At the ωB97M-V/SMD//B3LYP-D4 level, H3PO4-mediated Ge–O bond scission in the GeO2 model cluster GeCl3-OGeH3 in water (1 M etchant, 3 more waters treated explicitly, associative channel) (remark: this method missed its lab check) shows a relative electronic energy of the pre-reactive complex (separated reactants set to zero) of -37.5 kJ mol⁻¹, an electronic energy ΔE of the first TS (formation of the germanium-oxygen bond) with the isolated reactants as zero of -28.1 kJ mol⁻¹, a relative electronic energy of the first intermediate (adduct, separated reactants = 0) of -43.2 kJ mol⁻¹, an electronic energy of the second transition state (2 hydrogen transfers) with respect to the isolated reactants of -21.9 kJ mol⁻¹, a ΔEel(separated reactants → adduct IM2) of -31.7 kJ mol⁻¹ and an electronic energy change from the separated reactants to transition state 3 (Ge-O bond dissociation) of -16.2 kJ mol⁻¹.

According to ωB97M-V/SMD//B3LYP-D4, the aqueous cleavage of the Si-H bond of Si(GeH3)2(OH)-H (a cluster model of SiGe) by F⁻ (3 further explicit waters, etchant at 1 mol/L, associative path) (remark: this method missed its lab check) has a relative electronic energy of the pre-reactive complex (separated reactants set to zero) of -48.0 kJ mol⁻¹, an electronic energy ΔE of the first TS (formation of the silicon-fluorine bond) with the isolated reactants as zero of -31.4 kJ mol⁻¹, a relative electronic energy of the first intermediate (adduct, separated reactants = 0) of -45.0 kJ mol⁻¹, an INT2 electronic energy relative to infinitely separated reactants (bond broken, new substituent on the central atom) of 26.0 kJ mol⁻¹, an E_rel of TS3 (2 H transfers, electronic energy, zero at isolated reactants) of 42.9 kJ mol⁻¹ and an electronic energy of the product complex relative to the isolated reactants of -86.0 kJ mol⁻¹.

At the ωB97M-V/SMD//B3LYP-D4 level, the aqueous cleavage of the Si-O bond of Si(OH)3-OB(OH)3⁻ (a cluster model of borosilicate glass) by water (helped by H3PO4) (1 M etchant, 3 more waters treated explicitly, associative channel) (remark: this method missed its lab check) shows a relative electronic energy of the pre-reactive complex (separated reactants set to zero) of -93.1 kJ mol⁻¹, a relative electronic energy of TS1 (Si–O formation and H transfer, separated reactants set to zero) of -30.3 kJ mol⁻¹, a relative electronic energy of the first intermediate (adduct, separated reactants = 0) of -34.4 kJ mol⁻¹, an electronic energy of the second transition state (2 hydrogen transfers) with respect to the isolated reactants of -14.7 kJ mol⁻¹, a ΔEel(separated reactants → adduct IM2) of -46.2 kJ mol⁻¹ and an electronic energy change from the separated reactants to transition state 3 (Si-O bond dissociation) of -42.4 kJ mol⁻¹.

At the ωB97M-V/SMD//B3LYP-D4 level, the breaking of the Si–O bond by an aqueous HF2⁻ ion in a Si(NH2)3-OSiH3 cluster representing silicon oxynitride (1 M etchant, 3 more waters treated explicitly, associative channel) (remark: this method missed its lab check) shows a relative electronic energy of the pre-reactive complex (separated reactants set to zero) of -45.9 kJ mol⁻¹, an electronic energy ΔE of the first TS (formation of the silicon-fluorine bond) with the isolated reactants as zero of -33.2 kJ mol⁻¹, a relative electronic energy of the first intermediate (adduct, separated reactants = 0) of -110.3 kJ mol⁻¹, an electronic energy of the second transition state (2 hydrogen transfers) with respect to the isolated reactants of -19.5 kJ mol⁻¹, a ΔEel(separated reactants → adduct IM2) of -32.2 kJ mol⁻¹ and an electronic energy at the third saddle point (breaking Si···O bond, transfer of H) with the separated reactants taken as zero of -28.6 kJ mol⁻¹.

At the ωB97M-V/SMD//B3LYP-D4 level, Si–O hydrolysis (cluster: Si(OSiH3)3-OH, model for: SiO2, reagent and solvent: water) (+3 explicit H2O, pure H2O, associative) (remark: this method missed its lab check) shows a relative electronic energy of the pre-reactive complex (separated reactants set to zero) of -35.6 kJ mol⁻¹, an electronic energy ΔE of the first TS (formation of the silicon-oxygen bond) with the isolated reactants as zero of -7.6 kJ mol⁻¹, a relative electronic energy of the first intermediate (adduct, separated reactants = 0) of -11.1 kJ mol⁻¹, a ΔE(TS2, H transfer) relative to separated reactants of 18.0 kJ mol⁻¹, a ΔEel(separated reactants → adduct IM2) of 13.8 kJ mol⁻¹ and a third-step (H transfer) transition-state electronic energy relative to the reactants at infinite separation of 19.2 kJ mol⁻¹.

According to ωB97M-V/SMD//B3LYP-D4, the wet-etch step in which aqueous HF2⁻ and NH4⁺ together break the Si-O bond of the SiO2 model Si(OH)3-OSi(OH)3 (1 M pre-complexed etchant, +3 explicit H2O, associative route) (remark: this method missed its lab check) has a relative electronic energy of the pre-reactive complex (separated reactants set to zero) of -71.7 kJ mol⁻¹, an electronic energy ΔE of the first TS (formation of the silicon-fluorine bond) with the isolated reactants as zero of -38.4 kJ mol⁻¹, a relative electronic energy of the first intermediate (adduct, separated reactants = 0) of -70.6 kJ mol⁻¹, an electronic energy of the second transition state (2 hydrogen transfers) with respect to the isolated reactants of -44.0 kJ mol⁻¹, a ΔEel(separated reactants → adduct IM2) of -47.6 kJ mol⁻¹ and an electronic energy change from the separated reactants to transition state 3 (Si-O bond dissociation) of -49.7 kJ mol⁻¹.

At the ωB97M-V/SMD//B3LYP-D4 level, the aqueous cleavage of the Ge-Ge bond of GeH2(GeH3)-GeH3 (a cluster model of germanium) by acid hydrolysis with H3O⁺ (1 M etchant, +3 explicit H2O, direct reaction, no adduct formed) (remark: this method missed its lab check) shows a relative electronic energy of the pre-reactive complex (separated reactants set to zero) of -27.8 kJ mol⁻¹, an electronic energy of the transition state relative to the separated reactants (Ge-O forms, Ge-Ge breaks and 2 H transfers) of 138.9 kJ/mol and an electronic energy of the product complex relative to the isolated reactants of -11.5 kJ mol⁻¹.

According to ωB97M-V/SMD//B3LYP-D4, the aqueous cleavage of the Si-H bond of SiH(SiH3)2-H (a cluster model of silicon) by OH⁻ with N(CH3)4⁺ (1 M pre-complexed etchant, +3 explicit H2O, associative route) (remark: this method missed its lab check) has a relative electronic energy of the pre-reactive complex (separated reactants set to zero) of -22.8 kJ mol⁻¹, an electronic energy ΔE of the first TS (formation of the silicon-oxygen bond) with the isolated reactants as zero of -19.5 kJ mol⁻¹, a relative electronic energy of the first intermediate (adduct, separated reactants = 0) of -35.6 kJ mol⁻¹, an INT2 electronic energy relative to infinitely separated reactants (bond broken, new substituent on the central atom) of 5.9 kJ mol⁻¹, a third-step (H transfer) transition-state electronic energy relative to the reactants at infinite separation of 8.2 kJ mol⁻¹ and an electronic energy of the product complex relative to the isolated reactants of -94.4 kJ mol⁻¹.

According to ωB97M-V/SMD//B3LYP-D4, the aqueous cleavage of the Si-Si bond of SiH2(OH)-SiH2CH3 (a cluster model of carbon-doped silicon) by HF (3 further explicit waters, etchant at 1 mol/L, associative path) (remark: this method missed its lab check) has a relative electronic energy of the pre-reactive complex (separated reactants set to zero) of -31.3 kJ mol⁻¹, an Eel(TS1) − Eel(separated reactants) for Si–F bond formation with 2 H transfers of 2.2 kJ mol⁻¹, a ΔE_elec of the intermediate (adduct) vs. separated reactants of -1.7 kJ mol⁻¹, an electronic energy of the second transition state relative to the separated reactants (Si-Si breaks and H transfer) of 52.2 kJ/mol and an electronic energy of the product complex relative to the isolated reactants of -151.8 kJ mol⁻¹.

According to ωB97M-V/SMD//B3LYP-D4, the reaction of H2O2 with Hf(OH)2F–OHf(OH)3 (model compound for HfO2) in water that cleaves the Hf–O linkage but not the reagent's O–O bond (pathway with the entering group first bound to the metal, at 1 M etchant with 3 more explicit waters) (remark: this method missed its lab check; includes the metal's uptake of water; the metal may hold too few waters; forms with a further bridge, which can be much lower, were left out) has a relative electronic energy of the pre-reactive complex (separated reactants set to zero) of -137.2 kJ mol⁻¹, an electronic energy of the first intermediate (bond intact, new non-water ligand on the metal) relative to the separated reactants of -151.9 kJ mol⁻¹, a ΔE(TS2, H transfer) relative to separated reactants of -146.8 kJ mol⁻¹, a second-intermediate electronic energy (bond not yet cleaved, incoming non-water group coordinated to the metal, zero at infinitely separated reactants) of -188.9 kJ mol⁻¹, an E_rel of TS3 (2 H transfers, electronic energy, zero at isolated reactants) of -118.5 kJ mol⁻¹ and an electronic energy of the third intermediate relative to the separated reactants (with the bond whole and a new group other than water on the metal) of -134.0 kJ/mol.

At the ωB97M-V/SMD//B3LYP-D4 level, the wet-etch reaction in which HF in water breaks the Si-Si bond of silicon modeled as a Si(SiH3)F2-SiH3 cluster (no further explicit waters, etchant at 1 mol/L, direct path with no adduct) (remark: this method missed its lab check) shows a relative electronic energy of the pre-reactive complex (separated reactants set to zero) of -9.8 kJ mol⁻¹, an electronic energy of the transition state relative to the separated reactants (Si-F forms, Si-Si breaks and H transfer) of 135.2 kJ/mol and an electronic energy of the product complex relative to the isolated reactants of -161.7 kJ mol⁻¹.

At the ωB97M-V/SMD//B3LYP-D4 level, the silicon nitride wet-etch step in which aqueous H3O⁺ breaks the Si-N bond of the model cluster Si(OH)3-NH2 by acid hydrolysis (1 M etchant, 4 more waters treated explicitly, associative channel) (remark: this method missed its lab check) shows a relative electronic energy of the pre-reactive complex (separated reactants set to zero) of -80.1 kJ mol⁻¹, an electronic energy ΔE of the first TS (formation of the silicon-oxygen bond) with the isolated reactants as zero of -76.4 kJ mol⁻¹, a relative electronic energy of the first intermediate (adduct, separated reactants = 0) of -96.1 kJ mol⁻¹, a ΔE(TS2, H transfer) relative to separated reactants of -78.5 kJ mol⁻¹, a ΔEel(separated reactants → adduct IM2) of -88.0 kJ mol⁻¹ and an electronic energy change from the separated reactants to transition state 3 (Si-N bond dissociation) of -62.9 kJ mol⁻¹.

According to ωB97M-V/SMD//B3LYP-D4, the Si-O bond-breaking step in the wet etch of Si(OH)3-OTi(OH)3 (cluster model of Ti silicate) by aqueous F⁻ (1 M etchant, 3 more waters treated explicitly, associative channel) (remark: this method missed its lab check; includes the metal's uptake of water; the metal may hold too few waters; forms with a further bridge, which can be much lower, were left out) has a relative electronic energy of the pre-reactive complex (separated reactants set to zero) of -88.0 kJ mol⁻¹, an electronic energy ΔE of the first TS (formation of the silicon-fluorine bond) with the isolated reactants as zero of -53.9 kJ mol⁻¹, a ΔE_elec of the intermediate (adduct) vs. separated reactants of -78.6 kJ mol⁻¹, a ΔE(TS2, Si–O cleavage) relative to separated reactants of -50.2 kJ mol⁻¹ and an electronic energy of the product complex relative to the isolated reactants of -74.5 kJ mol⁻¹.

According to ωB97M-V/SMD//B3LYP-D4, aqueous Si-C hydrolysis of low-k OSG (cluster model SiF3-CH3) (no further explicit waters, etchant at 1 mol/L, direct path with no adduct) (remark: this method missed its lab check) has a relative electronic energy of the pre-reactive complex (separated reactants set to zero) of -6.1 kJ mol⁻¹, an electronic energy of the transition state relative to the separated reactants (Si-O forms, Si-C breaks and H transfer) of 172.3 kJ/mol and an electronic energy of the product complex relative to the isolated reactants of -80.9 kJ mol⁻¹.

According to ωB97M-V/SMD//B3LYP-D4, the aqueous oxidation of the Si-Si bond of SiH(GeH3)(SiH3)-SiH3 (a cluster model of SiGe) by HO2⁻ (3 further explicit waters, etchant at 1 mol/L, multistep oxidation) (remark: this method missed its lab check) has a relative electronic energy of the pre-reactive complex (separated reactants set to zero) of -34.6 kJ mol⁻¹, an electronic energy of the intermediate relative to the separated reactants (with the bond whole) of -44.7 kJ/mol, an electronic energy of the second transition state relative to the separated reactants (Si-O forms, Si-Si breaks and O-O breaks) of -8.8 kJ/mol and an electronic energy of the product complex relative to the isolated reactants of -541.4 kJ mol⁻¹.

At the ωB97M-V/SMD//B3LYP-D4 level, the reaction in which H3PO4 cleaves the Nb–N bond of NbO(OH)2-NHNbO(OH)2, a model fragment of an oxidised niobium nitride surface, in an aqueous medium (pathway with the entering group first bound to the metal, at 1 M etchant with 3 more explicit waters) (remark: this method missed its lab check; includes the metal's uptake of water; the metal may hold too few waters; forms with a further bridge, which can be much lower, were left out) shows a relative electronic energy of the pre-reactive complex (separated reactants set to zero) of -116.1 kJ mol⁻¹, an electronic energy ΔE of the first TS (formation of the niobium-oxygen bond) with the isolated reactants as zero of -107.6 kJ mol⁻¹, an electronic energy of the first intermediate (bond intact, new non-water ligand on the metal) relative to the separated reactants of -129.6 kJ mol⁻¹, a ΔE(TS2, H transfer) relative to separated reactants of -118.4 kJ mol⁻¹, a second-intermediate electronic energy (bond not yet cleaved, incoming non-water group coordinated to the metal, zero at infinitely separated reactants) of -177.1 kJ mol⁻¹ and an electronic energy of the third transition state (formation of the Nb–O bond) with respect to the isolated reactants of -164.0 kJ mol⁻¹.

According to ωB97M-V/SMD//B3LYP-D4, the aqueous cleavage of the Ti-N bond of Ti(OH)3-NHTi(OH)3 (a cluster model of the oxidised surface of a nitride of Ti) by water (helped by NH3) (3 more waters included explicitly, 1 mol dm⁻³ etchant, proceeds by hydrolysis) (remark: this method missed its lab check; includes the metal's uptake of water; the metal may hold too few waters; forms with a further bridge, which can be much lower, were left out) has a relative electronic energy of the pre-reactive complex (separated reactants set to zero) of -121.3 kJ mol⁻¹, an electronic barrier to Ti–N bond scission measured from the separated reactants of -81.5 kJ mol⁻¹ and an electronic energy of the product complex relative to the isolated reactants of -171.1 kJ mol⁻¹.

At the ωB97M-V/SMD//B3LYP-D4 level, the aqueous oxidation of the Si-Si bond of Si(BH3⁻)(SiH3)(OH)-SiH3 (a cluster model of silicon with boron) by HO2⁻ (reactants plus 3 explicit H2O, etchant conc. 1 M, multistep oxidative route) (remark: this method missed its lab check; continuum solvation is poor at so high a charge) shows a relative electronic energy of the pre-reactive complex (separated reactants set to zero) of -44.7 kJ mol⁻¹, an electronic energy ΔE of the first TS (formation of the silicon-oxygen bond) with the isolated reactants as zero of -28.3 kJ mol⁻¹, an electronic energy of the intermediate relative to the separated reactants (with the bond whole) of -31.6 kJ/mol, an electronic energy of the second transition state relative to the separated reactants (Si-O forms, Si-Si breaks and O-O breaks) of 0.6 kJ/mol and an electronic energy of the product complex relative to the isolated reactants of -567.2 kJ mol⁻¹.

According to ωB97M-V/SMD//B3LYP-D4, the aqueous cleavage of the Si-C bond of Si(OH)3-CH2Cl (a cluster model of a low-k film, as made or after a plasma) by HF2⁻ (1 M etchant, 3 more waters treated explicitly, associative channel) (remark: this method missed its lab check) has a relative electronic energy of the pre-reactive complex (separated reactants set to zero) of -58.4 kJ mol⁻¹, a relative electronic energy of TS1 (Si–F formation and H transfer, separated reactants set to zero) of -17.3 kJ mol⁻¹, a ΔE_elec of the intermediate (adduct) vs. separated reactants of -37.2 kJ mol⁻¹, a TS2 electronic energy referenced to the free reactants (Si-C bond-breaking step involving 3 H transfers) of 64.4 kJ mol⁻¹ and an electronic energy of the product complex relative to the isolated reactants of -159.2 kJ mol⁻¹.

At the ωB97M-V/SMD//B3LYP-D4 level, H3O⁺-assisted cleavage of the Si–N bond by HF in water for the Si(CH3)(OH)2-NHSiH3 cluster model of SiCN (1 M pre-complexed etchant, +3 explicit H2O, associative route) (remark: this method missed its lab check) shows a relative electronic energy of the pre-reactive complex (separated reactants set to zero) of -63.6 kJ mol⁻¹, an Eel(TS1) − Eel(separated reactants) for Si–F bond formation with 2 H transfers of -48.0 kJ mol⁻¹, a relative electronic energy of the first intermediate (adduct, separated reactants = 0) of -96.2 kJ mol⁻¹, a ΔE(TS2, H transfer) relative to separated reactants of -78.5 kJ mol⁻¹, a ΔEel(separated reactants → adduct IM2) of -79.1 kJ mol⁻¹ and an electronic energy at the third saddle point (breaking Si···N bond, transfer of H) with the separated reactants taken as zero of -60.6 kJ mol⁻¹.

According to ωB97M-V/SMD//B3LYP-D4, the reaction in water in which peracetic acid oxidizes the Si–Si bond of SiH(SiH3)2–SiH3 (a molecular model of silicon) (one-step oxidation, [etchant] = 1 M, 3 extra explicit H2O) (remark: this method missed its lab check) has a relative electronic energy of the pre-reactive complex (separated reactants set to zero) of -30.7 kJ mol⁻¹, an electronic energy of the transition state relative to the separated reactants (2 Si-O bonds form, Si-Si breaks, O-O breaks and 2 H transfers) of 57.9 kJ/mol and an electronic energy of the product complex relative to the isolated reactants of -516.9 kJ mol⁻¹.

According to ωB97M-V/SMD//B3LYP-D4, the aqueous cleavage of the Si-O bond of Si(OSiH3)2(SiH3)-OSiH3 (a cluster model of silicon's native oxide) by HF2⁻ (1 M etchant, 3 more waters treated explicitly, associative channel) (remark: this method missed its lab check) has a relative electronic energy of the pre-reactive complex (separated reactants set to zero) of -30.1 kJ mol⁻¹, an electronic energy ΔE of the first TS (formation of the silicon-fluorine bond) with the isolated reactants as zero of -30.8 kJ mol⁻¹, a ΔE_elec of the intermediate (adduct) vs. separated reactants of -42.0 kJ mol⁻¹, a ΔE(TS2, Si–O cleavage + H transfer) vs. separated reactants of -23.1 kJ mol⁻¹ and an electronic energy of the product complex relative to the isolated reactants of -69.0 kJ mol⁻¹.

According to ωB97M-V/SMD//B3LYP-D4, the aqueous-phase attack of the HF2⁻ ion that cleaves the Si–N bond of Si(NHSiH3)3-NH2 (a cluster representing silicon nitride) (1 M etchant, 3 more waters treated explicitly, associative channel) (remark: this method missed its lab check) has a relative electronic energy of the pre-reactive complex (separated reactants set to zero) of -53.6 kJ mol⁻¹, an electronic energy ΔE of the first TS (formation of the silicon-fluorine bond) with the isolated reactants as zero of -46.5 kJ mol⁻¹, a ΔE_elec of the intermediate (adduct) vs. separated reactants of -116.9 kJ mol⁻¹, a ΔE(TS2, Si–N cleavage) relative to separated reactants of -77.4 kJ mol⁻¹ and an electronic energy of the product complex relative to the isolated reactants of -133.2 kJ mol⁻¹.

At the ωB97M-V/SMD//B3LYP-D4 level, Ti–O hydrolysis (cluster: Ti(OH)3-OTi(OH)3, model for: TiO2, reagent and solvent: water) (extra explicit H2O: 3, medium: pure water, reaction: hydrolysis) (remark: this method missed its lab check; includes the metal's uptake of water; the metal may hold too few waters; forms with a further bridge, which can be much lower, were left out) shows a relative electronic energy of the pre-reactive complex (separated reactants set to zero) of -62.1 kJ mol⁻¹, an electronic barrier to Ti–O bond scission measured from the separated reactants of -11.7 kJ mol⁻¹ and an electronic energy of the product complex relative to the isolated reactants of -26.0 kJ mol⁻¹.

At the ωB97M-V/SMD//B3LYP-D4 level, H3O⁺-assisted cleavage of the Sc–N bond by HF in water for the Sc(OH)2(H2O)-NHSc(OH)2(H2O) cluster model of ScN (1 M pre-complexed etchant, +3 explicit H2O, new metal-ligand bond forms first) (remark: this method missed its lab check; includes the metal's uptake of water; the metal may hold too few waters; forms with a further bridge, which can be much lower, were left out) shows a relative electronic energy of the pre-reactive complex (separated reactants set to zero) of -252.0 kJ mol⁻¹, an electronic energy ΔE of the first TS (formation of the scandium-fluorine bond) with the isolated reactants as zero of -217.0 kJ mol⁻¹, an electronic energy of the intermediate (bond intact, new non-water ligand on the metal) relative to separated reactants of -280.6 kJ mol⁻¹ and an electronic energy of the product complex relative to the isolated reactants of -308.8 kJ mol⁻¹.

According to ωB97M-V/SMD//B3LYP-D4, the aqueous cleavage of the B-N bond of B(OH)2-NHBH2 (a cluster model of boron nitride) by acid hydrolysis with H3O⁺ (1 M etchant, 3 more waters treated explicitly, associative channel) (remark: this method missed its lab check; probably too high, as the hydronium must stay beside the bond) has a relative electronic energy of the pre-reactive complex (separated reactants set to zero) of -30.2 kJ mol⁻¹, an electronic energy ΔE of the first TS (formation of the boron-oxygen bond) with the isolated reactants as zero of 0.4 kJ mol⁻¹, a relative electronic energy of the first intermediate (adduct, separated reactants = 0) of -3.0 kJ mol⁻¹, a ΔE(TS2, H transfer) relative to separated reactants of 42.0 kJ mol⁻¹, a ΔEel(separated reactants → adduct IM2) of 11.6 kJ mol⁻¹ and an electronic energy at the third saddle point (breaking B···N bond, transfer of H) with the separated reactants taken as zero of 11.7 kJ mol⁻¹.

At the ωB97M-V/SMD//B3LYP-D4 level, Si–O scission in Si(OH)3-OH by HF2⁻(aq) (no further explicit waters, etchant at 1 mol/L, associative path) (remark: this method missed its lab check; with so few waters the separated reactants lie too high, so the etchant seems too reactive) shows a relative electronic energy of the pre-reactive complex (separated reactants set to zero) of -45.5 kJ mol⁻¹, an electronic energy ΔE of the first TS (formation of the silicon-fluorine bond) with the isolated reactants as zero of -18.8 kJ mol⁻¹, a ΔE_elec of the intermediate (adduct) vs. separated reactants of -43.6 kJ mol⁻¹, a ΔE(TS2, Si–O cleavage + H transfer) vs. separated reactants of -32.4 kJ mol⁻¹ and an electronic energy of the product complex relative to the isolated reactants of -82.0 kJ mol⁻¹.

At the ωB97M-V/SMD//B3LYP-D4 level, the aqueous cleavage of the Si-O bond of SiF3-OSi(OH)F2 (a cluster model of SiO2) by OH⁻ (3 further explicit waters, etchant at 1 mol/L, associative path) (remark: this method missed its lab check) shows a relative electronic energy of the pre-reactive complex (separated reactants set to zero) of -116.5 kJ mol⁻¹, a relative electronic energy of the first intermediate (adduct, separated reactants = 0) of -145.4 kJ mol⁻¹, an electronic energy of the second transition state (3 hydrogen transfers) with respect to the isolated reactants of -136.6 kJ mol⁻¹, a ΔEel(separated reactants → adduct IM2) of -188.0 kJ mol⁻¹, an electronic energy of the third transition state (formation of the Si–O bond) with respect to the isolated reactants of -160.1 kJ mol⁻¹ and a relative electronic energy of intermediate 3 (adduct, separated reactants as zero) of -173.2 kJ mol⁻¹.

At the ωB97M-V/SMD//B3LYP-D4 level, the aqueous cleavage of the Si-O bond of Si(OH)-O at a corner of the prism Si6O9, on the edge between its two triangles, whose other corners bear H (a cluster model of SiO2) by HF with H3O⁺ (1 M pre-complexed etchant, +3 explicit H2O, associative route) (remark: this method missed its lab check) shows a relative electronic energy of the pre-reactive complex (separated reactants set to zero) of -36.9 kJ mol⁻¹, a relative electronic energy of TS1 (Si–F formation and H transfer, separated reactants set to zero) of -10.9 kJ mol⁻¹, a ΔE_elec of the intermediate (adduct) vs. separated reactants of -22.9 kJ mol⁻¹, a ΔE(TS2, Si–O cleavage + H transfer) vs. separated reactants of 2.1 kJ mol⁻¹ and an electronic energy of the product complex relative to the isolated reactants of -55.1 kJ mol⁻¹.

According to ωB97M-V/SMD//B3LYP-D4, the aqueous cleavage of the Zn-O bond of Zn(OH)(H2O)2-OZn(OH)(H2O)2 (a cluster model of an oxide of In, Ga, Zn or Sn, such as IGZO or ITO) by water (helped by NH3) (3 further explicit waters, etchant at 1 mol/L, hydrolysis) (remark: this method missed its lab check; includes the metal's uptake of water; the metal may hold too few waters; forms with a further bridge, which can be much lower, were left out) has a relative electronic energy of the pre-reactive complex (separated reactants set to zero) of -89.0 kJ mol⁻¹, an electronic barrier to Zn–O bond scission measured from the separated reactants of -52.8 kJ mol⁻¹ and an electronic energy of the product complex relative to the isolated reactants of -66.1 kJ mol⁻¹.

According to ωB97M-V/SMD//B3LYP-D4, Ge–H oxidation in Ge(SiH3)3–H (SiGe cluster model) by H2O2(aq) (one-step oxidation, [etchant] = 1 M, 3 extra explicit H2O) (remark: this method missed its lab check) has a relative electronic energy of the pre-reactive complex (separated reactants set to zero) of -20.7 kJ mol⁻¹ and an electronic energy of the product complex relative to the isolated reactants of -383.6 kJ mol⁻¹.

According to ωB97M-V/SMD//B3LYP-D4, the aqueous-phase attack of the H2F3⁻ ion that cleaves the Si–N bond of SiF3-NHSiH3 (a cluster representing silicon nitride) (1 M etchant, 3 more waters treated explicitly, associative channel) (remark: this method missed its lab check) has a relative electronic energy of the pre-reactive complex (separated reactants set to zero) of -38.5 kJ mol⁻¹, a relative electronic energy of TS1 (Si–F formation and H transfer, separated reactants set to zero) of -31.3 kJ mol⁻¹, a relative electronic energy of the first intermediate (adduct, separated reactants = 0) of -91.2 kJ mol⁻¹, a ΔE(TS2, H transfer) relative to separated reactants of -65.9 kJ mol⁻¹, a ΔEel(separated reactants → adduct IM2) of -93.3 kJ mol⁻¹ and an electronic energy of the third transition state (formation of the Si–O bond) with respect to the isolated reactants of -78.7 kJ mol⁻¹.